Calculated properties

Formula; Space group; System; Theory; Remark; Result
α-cristobalite SiO2(101) with a single-silanol density of 4.9 nm⁻²; -; "reaction O-SiMe2Cl* + NH3 → O-SiMe2(NH2)* + HCl (co-reactant's ligand exchange; following O-H* + SiMe2Cl2 → O-SiMe2Cl* + HCl; the grafted Si is bonded to one O of the surface), 1.63 nm² cell"; transition-state theory on HSE06-D3(BJ)//r²SCAN+rVV10 with a CCSD(T) cluster correction; "r2SCAN+rVV10 missed its lab check on barriers; a higher saddle may lie on the way; the products lie above the transition state"; "log_10 k(300 °C) for barrier crossing by the adsorbed reactant (k in s⁻¹) 3.3; log_10 k(400 °C) for barrier crossing by the adsorbed reactant (k in s⁻¹) 4.5"
o-HfO2; Pca2_1, no. 29; Mg at the Hf position next to Mg at the Hf position, charge -1, spin 1/2, about C1 symmetry, nucleus: Mg with 7 O at 1.95 to 2.35 Å, part of the defect, 2.06 Å from the atom with the most spin; HSE; "this charge is never the stable one; the electron may be partly the host's own; the isotropic part lacks core polarization"; "smallest-magnitude principal value of the ²⁵Mg hyperfine tensor 0.41 MHz; ²⁵Mg HFC principal component A_ii (middle in magnitude) 1.24 MHz; principal value of A(²⁵Mg) with the greatest magnitude 1.35 MHz"
aqueous cleavage of the Si-N bond of Si(OSiH3)3-NHSiH3 (a cluster model of silicon oxynitride) by HO2⁻ (keeping its O-O bond); -; 3 further explicit waters, etchant at 1 mol/L, associative path; ωB97M-V/SMD//B3LYP-D4; "this method missed its lab check; the change with temperature is unreliable; ωB97M-V's Si-N barriers are far below those from measured etch rates"; "ΔG‡ at 80 °C (maximum rise in G from the reactants or any prior minimum) 41.3 kJ/mol; base-10 logarithm of the per-bond Eyring rate in s⁻¹ at 80 °C and an etchant concentration of 1 mol L⁻¹ 6.8"
HI* → H* + I* on CH2CHCHCH2-precovered Mo(110) (1.8 CH2CHCHCH2/nm²); -; 1.12 nm² cell; optB88-vdW//rev-vdW-DF2; "the same calculation in rev-vdW-DF2 missed its lab check on clean surfaces' barriers; the layer has a lower arrangement that the search missed; the saddle is mainly another motion than the bond's breaking"; "activation energy (E_a) relative to the adsorbed reactant state 0.11 eV; reverse barrier height, E_b,rev, from products at infinite separation on the surface 2.72 eV"
HfZrO4; Pc, no. 7; C at the O position next to Y at the Zr position, polar orthorhombic phase, Hf and Zr in alternate (001) planes, charge +1, on the O site with 2 Zr at 2.04 to 2.16 Å and 1 Hf at 2.13 Å, atom: Y with 7 O at 2.20 to 2.84 Å and 1 C at 2.60 Å, part of the defect; r²SCAN; -; ground-state q_Bader(Y) 2.23 e
N_O with added F near the a-SiO2/a-InGaZnO4 interface; -; 1.3 Å into the amorphous InGaZnO4 from interface 1; HISS; "one site in one model; a metastable level in HSE06; the glass itself may hold the carrier; includes a wider rearrangement of the stack; an unsure charge correction; its depth differs with its charge; the same calculation in HSE06 missed its lab check"; "(+5/+4) charge transition level above the a-InGaZnO4 VBM 0.58 eV; (+4/+3) charge transition level above the a-InGaZnO4 VBM 2.74 eV; (+2/+1) charge transition level above the a-InGaZnO4 VBM 3.05 eV"
γ-InSe; R3m, no. 160; Ni in an interstitial position; DD-RSH-CAM; -; "shortest Ni–Se bond length, q = +2 2.68 Å; shortest Ni–Se bond length, q = +1 2.53 Å"
bare (100)-oriented germanium surface with asymmetric dimers in a primitive (2×2) pattern; -; "C atom (bonded to 2 H, O and C; one of 4 alike) of intact adsorbed Si(OEt)4, coverage 0.78 per nm²"; HSE06 ΔSCF on r²SCAN+rVV10 geometries; its lab check passed, but had no case like this; C 1s binding energy (referenced to the vacuum level of the adsorbate-free surface, calibrated to one measured line) 291.79 eV
H-terminated Si0.5Ge0.5(100)-(2×1) with one H per dimer atom; -; reaction Si-H* + SiH2(NEt2)2 → Si-SiH2(NEt2)* + HNEt2 (ligand exchange on a hydrogen-ended surface), 1.22 nm² cell; r²SCAN+rVV10; "not checked against measurements; a higher saddle may lie on the way; a lower path may exist; one random arrangement of the alloy; the by-product is still bonded; the saddle covers only part of the step"; reverse activation energy from the adsorbed products 0.42 eV
Si on Hf's site near the interface of monoclinic HfO2(001) on amorphous SiO2; -; 5.8 Å into the monoclinic HfO2 from interface 1, at a site bonded to 7 O; HSE; "one site in one model; a metastable level; includes a wider rearrangement of the stack; involves a charge at which the stack's own anions bond to each other; its depth differs with its charge; this method missed its lab check; includes rebonding"; "unrelaxed (vertical) level for charge +2→+1, measured up from the VBM of monoclinic HfO2 5.47 eV; Franck-Condon relaxation energy in charge state +1 after the vertical transition from +2 4.01 eV; ΔQ (+2/+1) 14.1 amu^½ Å"
breaking of the Si-O bond in a cluster model of SiO2, Si(OSiH3)F2-OSiH3, on reaction with F⁻ in the aqueous phase; -; 6 further explicit waters, etchant at 1 mol/L, associative path; LC-ωPBE-D3(BJ)/SMD//B3LYP-D4; this method missed its lab check; "Gibbs energy change ΔG for forming the prereaction complex from the separated reactants at 25 °C 19.1 kJ/mol; ΔG of the first intermediate (adduct) vs. separated reactants at 25 °C -11.9 kJ/mol; Gibbs free energy of TS2 (Si–O bond formation) relative to the separated reactants at 25 °C 17.9 kJ/mol; G(INT2, adduct) − G(separated reactants) at 25 °C 2.2 kJ/mol; ΔG‡ of TS3 (step with 2 H transfers) with respect to the separated reactants at 25 °C 27.3 kJ/mol; Int3 adduct free energy vs. free reactants (25 °C) 18.7 kJ/mol"
reaction Si2H6* → 2 SiH3* on Si-terminated tetragonal MoSi2(112) precovered with 3.6 (Cp) per nm²; -; 1.65 nm² cell; rev-vdW-DF2; "this method missed its lab check on clean surfaces' barriers; the barrier may be too high, as the path starts above the reactants' lowest state; the layer rearranges into a higher form than its reference, and a lower one may exist; the search may have missed a lower arrangement of the layer; the clean surface's cell may differ in width"; difference in gas-referenced transition-state energy between the covered and clean surfaces (covered − clean) 1.11 eV
clean, 2×1-reconstructed (001) face of silicon; -; band of the bend of SnH bonded to three Si (2 modes per cell) at the reacting site after the step AsH3(g) → AsH2* + H* (at the two atoms of one dimer (bare Si and bare Sn)), 2.4 nm² cell; GGA-PBEsol; the product may have lower forms; ω_harm (intensity-weighted mean) 441 cm-1
a C dangling bond (backed by three C, a C on a Si site of the top layer) with Al in place of the C near the interface of SiO2 on the polar faces of 4H-SiC (model 4); -; 1.1 Å into the 4H-SiC from interface 1, the Si face, (0001), of 4H-SiC against SiO2; r²SCAN; "one site in one model; shallow levels aren't counted"; charge state stable throughout the bandgap of 4H-SiC 0.00 e
TiCl4* dissociation to TiCl3* + Cl* over H-precovered (17.6 nm⁻²), Si-terminated C54-TiSi2(111); -; 1.36 nm² cell; harmonic transition-state theory on r²SCAN+rVV10//rev-vdW-DF2; "the same calculation in rev-vdW-DF2 missed its lab check on clean surfaces' barriers; the layer has a lower arrangement that the search missed; the barrier may be too high, as the path starts above the reactants' lowest state; the surface itself rearranges; the search may have missed a lower arrangement of the layer; may include a further rebuilding of the surface; may be too fast, as any rise to the separated fragments isn't counted"; common logarithm of the reaction probability per surface collision from the gas phase at 300 °C, layer blocking not included -6.5
K/Ta co-substituted Sr4Ti3O10 (Ruddlesden-Popper phase, 2 K replacing Sr and 2 Ta replacing Ti in 2 f.u.); -; lowest arrangement found, stress-free, space group C2; DFT-LDA; "not checked against measurements; the Ruddlesden-Popper cell can't hold tilts that may lower it"; computed energy band gap 2.07 eV
amorphous phase of In-Ga-Zn-O with 4:1:1 cation stoichiometry; -; "In atom (bonded to 6 O; 3.79 Å from the defect) at interstitial H (charge -1; as H on metal; nearest metals Zn at 1.6 Å, In at 1.9 Å, Ga at 2.8 Å, In at 2.9 Å and Ga at 3.0 Å)"; r²SCAN; "such values missed their lab check, which had only other elements; a learned potential made the glass; usually not the lowest form at this charge; includes a lasting rearrangement of the glass"; "¹¹⁵In C_Q -223 MHz; quadrupolar asymmetry parameter η_Q 0.84"
wurtzite AlN; P63mc; Zr on Al's site next to Zr on Al's site, charge -1, spin 1/2, about Cs symmetry, nucleus: Zr with 5 N at 2.11 to 2.62 Å, part of the defect and with the most spin; HSE; not checked against measurements; "⁹¹Zr quadrupole coupling constant C_Q 30.6 MHz; electric field gradient asymmetry parameter 0.81"
amorphous phase of In-Ga-Zn-O with 2:3:1 cation stoichiometry; -; O atom (bonded to 2 In, 1 Ga and 1 Zn at 1.85 to 2.24 Å), defect-free, quenched sample 3; r²SCAN with semicore states; "such values missed their lab check; a learned potential made the glass"; ¹⁷O quadrupolar coupling constant C_Q -2.66 MHz
GaSb; -; Be at the Ga position next to a Sb vacancy defect, in its lowest form at each charge; DD-r²SCAN; not checked against measurements; "V_rel (q = 0) -25.1 Å3; minimum dE_f/dε over defect orientations for biaxial tensile strain in the (001) plane, charge state 0 67 meV/%; largest (most positive or least negative) strain derivative of the formation energy among defect orientations, (001) biaxial tension, q = 0 164 meV/%; minimum ∂E_form/∂ε over orientations, uniaxial tension along [110] with lateral relaxation, charge state 0 13 meV/%; dE_f/dε for uniaxial stress ∥ [110] (ε > 0 in tension, q = 0, max. over orientations) 146 meV/%"
a Si vacancy with added H near the interface of SiO2 on Si0.75Ge0.25(001) strained to Si; -; 3.5 Å into the Si0.75Ge0.25 from interface 1; r²SCAN; "one site in one model; a nearby site is lower; a lower state of another sort isn't counted; includes a wider rearrangement of the stack; the defect moves or rebonds away from this site; not checked against measurements"; passivation energy referenced to molecular H2 (negative = exothermic, E_F at mid-gap of Si0.75Ge0.25) -1.24 eV
monoclinic ZrO2; -; Ti at the Zr position next to an O self-interstitial, charge +1, spin 1/2, about C1 symmetry, nucleus: Zr with 8 O at 2.10 to 2.37 Å, 2.2 Å from the atom with the most spin; DD-PBE0 on HSE06 geometries; the isotropic part lacks core polarization; b(⁹¹Zr) (axial hf coupling, A∥ = a + 2b) -0.24 MHz
β-Si3N4; -; Mg at the Si position next to P at the Si position, charge 0, spin 1/2, about C1 symmetry, nucleus: Si with 4 N at 1.73 to 1.74 Å, 3.31 Å from the atom with the most spin; HSE; the isotropic part lacks core polarization; "²⁹Si principal hyperfine coupling constant (smallest in magnitude) 3.36 MHz; intermediate-magnitude principal value of the ²⁹Si hyperfine tensor 4.84 MHz; ²⁹Si A-tensor eigenvalue of greatest magnitude 4.99 MHz"
gaseous Cu(nacnac)(SMe2); -; name: (dimethyl sulfide)(N,N'-dimethyl-2,4-pentanediiminato)copper; ωB97M-V//ωB97X-D3(BJ); "not checked against measurements; the ion is at best metastable; a dipole-bound anion wouldn't show in this basis"; adiabatic electron affinity for forming the anion as weakly bound fragments -0.76 eV